When Br in place of one Al atom 1.1 Å below the Al-terminated Al3Ta(110) surface (Br relaxes off the site) is calculated with rev-vdW-DF2 (remark: metastable, as the impurity lies lower away from the site), the height h of Br above the top atoms of the bare surface is 0.37 Å, the off-site relaxation distance of bromine is 1.42 Å, the Br–Al NN distance is 2.75 Å, the Br–Ta NN distance is 3.05 Å, the q_Bader(Br) is -0.85 e and the maximum host-atom displacement is 0.21 Å. We ran rev-vdW-DF2 on Br in place of one Al atom 2.1 Å below the Al/Co-terminated CoAl(110) surface and found that its height h of Br above the top atoms of the bare surface is -1.82 Å, its off-site relaxation distance of bromine is 0.30 Å, its Br–Co NN distance is 2.25 Å, its q_Bader(Br) is -0.41 e and its maximum host-atom displacement is 0.26 Å. We ran rev-vdW-DF2 on Br in place of one Zr atom 4.6 Å below the Si-terminated ZrSi2(021) surface (axes c < a < b, Br relaxes off the site) (remark: a host atom moved far off its site) and found that its height h of Br above the top atoms of the bare surface is -3.59 Å, its off-site relaxation distance of bromine is 1.11 Å, its Br–Si NN distance is 2.55 Å, its q_Bader(Br) is -0.57 e and its maximum host-atom displacement is 1.24 Å. We ran rev-vdW-DF2 on one Br atom replacing one Al atom 2.3 Å under the Al-terminated (001) face of theta-phase CuAl2 (Br shifts off the site during geometry optimization) (remark: metastable, as a structure with a displaced host atom lies over 1 eV lower) and found that its height h of Br above the top atoms of the bare surface is -2.94 Å, its off-site relaxation distance of bromine is 0.82 Å, its Br–Al NN distance is 2.65 Å, its Br–Cu NN distance is 2.70 Å, its q_Bader(Br) is -0.89 e and its maximum host-atom displacement is 0.43 Å. When Br in place of one Si atom 4.1 Å below the Si-terminated NbSi2(10-12) surface is calculated with rev-vdW-DF2, the height h of Br above the top atoms of the bare surface is -4.13 Å, the off-site relaxation distance of bromine is 0.03 Å, the Br–Nb NN distance is 2.58 Å, the Br–Si NN distance is 2.79 Å, the q_Bader(Br) is -0.65 e and the maximum host-atom displacement is 0.27 Å. We ran rev-vdW-DF2 on Br substituting for one Al atom in the top layer of Al/Ni-terminated NiAl(110) (Br shifts off the site during geometry optimization) (remark: metastable, as the impurity lies lower away from the site) and found that its height h of Br above the top atoms of the bare surface is 1.75 Å, its off-site relaxation distance of bromine is 2.30 Å, its Br–Ni NN distance is 2.41 Å, its Br–Al NN distance is 2.49 Å, its q_Bader(Br) is -0.59 e and its maximum host-atom displacement is 0.14 Å. We ran rev-vdW-DF2 on a single Br_Si defect in the first atomic layer of Ni/Si-terminated NiSi(010) (Br relaxes to an off-site position, axes chosen so that b < a < c) and found that its height h of Br above the top atoms of the bare surface is 1.59 Å, its off-site relaxation distance of bromine is 1.82 Å, its Br–Ni NN distance is 2.35 Å, its q_Bader(Br) is -0.40 e and its maximum host-atom displacement is 0.11 Å. When Br substituting for one Si atom at a depth of 0.5 Å in Si-terminated tetragonal MoSi2(112) (Br shifts off the site during geometry optimization) is calculated with rev-vdW-DF2, the height h of Br above the top atoms of the bare surface is 1.08 Å, the off-site relaxation distance of bromine is 1.88 Å, the Br–Si NN distance is 2.40 Å, the Br–Mo NN distance is 2.73 Å, the q_Bader(Br) is -0.55 e and the maximum host-atom displacement is 0.31 Å.